First-principles data

crystal & space group & case & functional & result \\
\hline
Ti3Nb2Al2C3 & R-3m, #166 & Ti_Al^0, periodic cell with 40 atoms & v2-sregTM & density of states N(E) averaged over approximately EF ± 0.4 eV 0.427 states/eV per atom \\
MnCo2Al & Fm-3m & - & DFT-LDA & density of states N(E) averaged over approximately EF ± 0.4 eV 0.727 states/eV per atom; spin polarization near the Fermi level 74.91 %; largest local spin magnetic moment μ_spin 2.459 Bohr magnetons \\
NiB & C2/c & neutral B-on-Ni antisite, 32-atom cell & GGA-PBEsol & density of states N(E) averaged over approximately EF ± 0.4 eV 0.358 states/eV per atom \\
Sc5Se4S & Immm & neutral Se vacancy (site 2 of 2), 30-atom cell & HSE12s & density of states N(E) averaged over approximately EF ± 0.4 eV 0.499 states/eV per atom \\
Ta5Si3 & Fmmm, #69 & In_Si (10-fold site), 1 in every 12 substituted & optB86b-vdW & density of states N(E) averaged over approximately EF ± 0.4 eV 0.348 states/eV per atom \\
Sc3Rh2In4 & P-6, #174 & - & GGA-PBEsol & density of states N(E) averaged over approximately EF ± 0.4 eV 0.544 states/eV per atom \\
SrNi4O8 & R-3m, #166 & Al_O (site 2 of 2), 1 in every 16 substituted & GGA-PBEsol & density of states N(E) averaged over approximately EF ± 0.4 eV 0.470 states/eV per atom; spin polarization near the Fermi level 27.02 %; total spin magnetic moment of the cell 6.981 Bohr magnetons; largest local spin magnetic moment μ_spin 1.206 Bohr magnetons \\
Ta3NbV6Si6 & Amm2 & W substituting for Ta (next to 5 Si, 2 Ta and 8 V), 1 in 6 & BEEF-vdW & density of states N(E) averaged over approximately EF ± 0.4 eV 0.738 states/eV per atom \\